{"formula": "Zr3Te", "sg": "P42/n", "xc": "DFT (r2SCAN)", "incompressibility [GPa]": 113}
{"formula": "Ni10Pt6SiTe31", "sg": "P3m1", "xc": "DFT (r2SCAN)", "incompressibility [GPa]": 42}